Computed values

At the r2SCAN+U+rVV10 level, tetragonal NiGeF7 (space group I4/m, No. 87) (remark: the magnetic order is undecided) shows a maximum magnetic moment on an individual atom of 1.16 μB, a saturation magnetization of 0.11 T, a Fermi-level spin polarization magnitude of 100 % and an energy change from FM to the most stable non-FM ordering of 0.1 meV per magnetic atom. According to r2SCAN meta-GGA, trigonal Pt2TcO6 (space group P-31m, No. 162) has a maximum magnetic moment on an individual atom of 1.56 μB, a saturation magnetization of 0.00 T and an energy change from FM to the most stable non-FM ordering of -45 meV per magnetic atom. According to r2SCAN meta-GGA, Ta4CrSi3 (space group I4/mcm) has a maximum magnetic moment on an individual atom of 1.95 μB, a saturation magnetization of 0.00 T, a Fermi-level spin polarization magnitude of 0.00 % and an energy change from FM to the most stable non-FM ordering of -31 meV per magnetic atom. According to r2SCAN+U, monoclinic SrCeMnCrO6 (space group P2_1, No. 4) has a maximum magnetic moment on an individual atom of 3.25 μB, a saturation magnetization of 0.00 T and an energy change from FM to the most stable non-FM ordering of -5 meV per magnetic atom.